Calculated properties

Q: What does DFT-HSE06 give for C on Se's site beside C on Se's site across the layer in free-standing monolayer 2H-WSe2 (remark: a lower bound, as the guest's own compounds aren't counted; not checked against measurements)?
A: The neutral formation energy, W-rich, with C from graphite is 4.44 eV and the neutral formation energy, Se-rich, with C from graphite is 6.38 eV.

Task: estimate the rev-vdW-DF2 result for a single silicon atom adsorbed on a suspended MoSi2N4 monolayer (remark: not checked against measurements).
Answer: formation energy when neutral (from diamond-structure Si) 3.82 eV